{"compound": "amorphous oxide with a metal composition of In:Ga:Zn = 2:1:2", "system": "interstitial H (charge 0; as H on metal; nearest metals Zn at 1.7 Å, Zn at 2.0 Å, In at 3.1 Å, Ga at 3.1 Å and Zn at 3.3 Å)", "method": "hybrid DFT (HSE06)", "remark": "not checked against measurements; a learned potential made the glass; the structure isn't a minimum in HSE06", "energy of this form relative to the mean of the charge states either side, positive when it is never stable, counting only the hydride at -1 [eV]": 2.60}
{"compound": "amorphous Ga-Zn oxide (Ga:Zn = 2:1)", "system": "O vacancy (charge +1; the missing O was bonded to 2 Ga and 1 Zn; nearest metals Ga at 1.9 Å, Zn at 2.2 Å, Ga at 2.7 Å, Ga at 3.1 Å and Ga at 3.3 Å)", "method": "hybrid DFT (HSE06)", "remark": "not checked against measurements; a learned potential made the glass", "energy with respect to the mean of the two adjacent charge states (positive means this state is never stable) [eV]": 0.76}
{"compound": "amorphous oxide with a metal composition of In:Ga:Zn = 1:3:6", "system": "O vacancy with one H 2.4 Å away (charge 0; as H on metal; the missing O was bonded to 1 Ga and 2 Zn; the metals nearest to the vacant site are Zn at 1.6 Å, Ga at 1.8 Å, Ga at 2.7 Å, Zn at 2.9 Å and Zn at 3.4 Å)", "method": "hybrid DFT (HSE06)", "remark": "not checked against measurements; a learned potential made the glass", "energy with respect to the mean of the two adjacent charge states (positive means this state is never stable) [eV]": 1.16}
{"compound": "amorphous InGaZnO4 with a low mass density of 5.24 g cm⁻³", "system": "O vacancy holding one H (charge 0; as H on metal; the missing O was bonded to 2 Ga and 1 Zn; nearest metals Zn at 1.6 Å, Ga at 1.9 Å, Ga at 2.7 Å, Zn at 2.8 Å and Zn at 3.6 Å)", "method": "hybrid DFT (HSE06)", "remark": "not checked against measurements; a learned potential made the glass", "energy with respect to the mean of the two adjacent charge states (positive means this state is never stable) [eV]": 0.71}
{"compound": "amorphous GaZnO_x (Ga/Zn = 5/1)", "system": "O vacancy (charge +1; the missing O was bonded to 4 Ga; nearest metals Ga at 1.8 Å, Ga at 2.0 Å, Ga at 2.2 Å, Ga at 2.4 Å and Ga at 3.0 Å)", "method": "hybrid DFT (HSE06)", "remark": "not checked against measurements; a learned potential made the glass", "energy with respect to the mean of the two adjacent charge states (positive means this state is never stable) [eV]": 1.20}